Vacancy-mediated migration of Cr in ScAl (Pm-3m) (substitutional on the Al site, paired with an Al vacancy, chemical potentials limited by the elemental phases or spontaneous vacancy formation, competing compounds neglected) was studied in PBEsol on r2SCAN geometries (remark: the same calculation in r2SCAN missed its lab check; the whole cell distorts, so it may depend on the cell's size; an upper bound; diffusion in real samples may be far faster), where its activation energy of diffusion with equilibrium vacancies (Sc-rich) equals 3.32 eV and its activation energy of diffusion with equilibrium vacancies (Al-rich) equals 4.25 eV. Vacancy-mediated migration of vanadium in MoP (P-6m2) (substitutional on the Mo site, paired with a Mo vacancy, chemical potentials limited by the elemental phases or spontaneous vacancy formation, competing compounds neglected) was studied in r²SCAN (remark: this method missed its lab check; diffusion in real samples may be far faster), where its activation energy of diffusion with equilibrium vacancies (Mo-rich) equals 6.29 eV and its activation energy of diffusion with equilibrium vacancies (P-rich) equals 4.88 eV.